DFT results

Q: What does r²SCAN give for RbFeTi2O6 (space group Immm)?
A: The maximum local magnetic moment is 3.77 μB, the saturation magnetization is 0.00 T and the magnetic energy difference ΔE = E_other − E_FM (lowest-energy other order) is -108.7 meV per magnetic atom.